Computed values

crystal  space group  case  functional  remark  b(⁹¹Zr) (axial hf coupling, A∥ = a + 2b) [MHz]
monoclinic ZrO2  P21/c  vacancy of Zr, charge -3, spin 1/2, about C1 symmetry, nucleus: Zr with 7 O at 2.04 to 2.29 Å, 2.06 Å from the atom with the most spin  PBEsol on HSE06 geometries  this charge is never the stable one; the isotropic part lacks core polarization  -1.89
HfZrO4  Pc  C on O's site next to a vacancy of O, polar orthorhombic phase, Hf and Zr in alternate (001) planes, charge +1, spin 1/2, on the O site with 2 Hf and 2 Zr at a mean 2.19 Å and the O site with 2 Hf and 2 Zr at a mean 2.19 Å, about C1 symmetry, nucleus: Zr with 6 O at 2.06 to 2.37 Å and 1 C at 2.45 Å, 2.45 Å from the atom with the most spin  DFT-HSE06  this charge is never the stable one; the isotropic part lacks core polarization  -7.98